First-principles data

Formula & Symmetry & System & Theory & Remark & Result & experiment \\
\hline
barium selenite & P21/m, monoclinic & (001)-oriented surface & r2SCAN+rVV10 & about 0.3 eV more on a face of like energy & electron affinity (semilocal DFT) 1.57 eV; ionization potential (semilocal DFT) 5.73 eV & - \\
SrErAgSe3 & Cmcm, orthorhombic & H interstitial (H_i) & r2SCAN+rVV10, against HSE06's band edges & 4f levels left out & donor energy level below the bottom of the conduction band 1.08 eV; acceptor ionisation energy (EA − EV) 1.08 eV; depth of the defect's deepest level from the nearer band edge 1.08 eV & - \\
MgGeBr4 & R-3m, rhombohedral & - & r2SCAN+rVV10 & - & magnetic moment per atom 0.00 μB/atom & - \\
orthorhombic calcium titanate & Pnma, orthorhombic & H interstitial (H_i) & a hydrogen-like model (on r2SCAN's band mass) & a hydrogen-like estimate & DD-RSH-CAM donor ionization energy 0.00 eV; distance of the deepest charge transition level from the closer band edge, calculated with DD-RSH-CAM 0.00 eV & - \\
Sb2TeS2 & Pnma, orthorhombic & - & G0W0 with spin-orbit coupling & - & computed band-gap energy 1.15 eV & - \\
Sc3Al & P63/mmc & - & r²SCAN & - & largest site-resolved magnetic moment 0.38 Bohr magnetons; net magnetization 0.22 T; Fermi-level spin polarization magnitude 51 %; ferromagnetic stabilization energy relative to the lowest competing magnetic order 7 meV per magnetic atom & - \\
Bi2GeO5 & Cmc21, orthorhombic & - & HSE & - & computed minimum vertical gap between the valence and conduction bands 3.89 eV & Bi2GeO5 (orthorhombic, Cmc21): optical gap = 3.35 eV (powder, nanostructure, from absorption edge near 370 nm, nanosheet microflowers, UV-vis diffuse reflectance) \\
RbTaCl6 & R-3 & - & r2SCAN+rVV10 & - & E_f -1.89 eV/atom & RbTaCl6 (phase not stated): formation enthalpy = -1363.9 kJ/mol (single crystal, 298 K) \\
Pd4Cu & I4/mmm & - & r²SCAN & the magnetic order is undecided & magnetic moment per atom 0.21 μB/atom & - \\
ScC & Pnma & (112) surface & GGA-PBEsol & - & E_vac − EF 3.54 eV & - \\
ReCd7In16Ge8As32 & I-42m, tetragonal & - & r2SCAN+rVV10 & - & E_f -0.19 eV/atom & - \\
SrLaAuS3 & Cmcm & - & G0W0 with spin-orbit coupling & - & computed band-gap energy 2.60 eV & - \\
Ti2Ta3Mo4 & P-3m1, trigonal & (10-12)-oriented surface & r²SCAN & - & surface energy 2.79 J/m^2 & - \\
MnP-type platinum silicide & - & - & r²SCAN & - & density 12.29 g/cm3; cohesive energy per atom 5.85 eV/atom; density of states at the Fermi level 0.223 per eV per atom & density = 12.394 g/cm³ (MnP type, X-ray density) \\
Ni4Nb2O9 & Pbcn & - & r²SCAN & - & magnetic moment per atom 0.00 μB/atom & - \\
CaLa2Se4 & I-42d, tetragonal & - & r²SCAN & - & magnetic moment per atom 0.00 μB/atom & - \\